First-principles data

| crystal | case | theory | EA [eV] |
|---|---|---|---|
| PdSeO3 | sheet | HISS | 3.43 |